According to r2SCAN meta-GGA, a Zn atom (bonded to 4 O; 3.58 Å from the defect) at an O vacancy (charge +2; the missing O was bonded to 2 Ga and 1 Zn; nearest metals Zn at 2.8 Å, Ga at 2.9 Å, Ga at 3.0 Å, Zn at 3.0 Å and Ga at 3.3 Å) in amorphous gallium zinc oxide with an atomic Ga:Zn ratio of 1:2 (remark: such values missed their lab check; a learned potential made the glass; includes a lasting rearrangement of the glass) has a quadrupole coupling C_Q of ⁶⁷Zn of 29.8 MHz and a field-gradient asymmetry η of 0.49.
At the LAK on r²SCAN geometries level, a Zn atom (bonded to 3 O at 1.89 to 1.93 Å) in amorphous Ga-Zn oxide (Ga:Zn = 1:5) (defect-free, quenched sample 5) (remark: such values missed their lab check; a learned potential made the glass) shows a quadrupole coupling C_Q of ⁶⁷Zn of 52.9 MHz.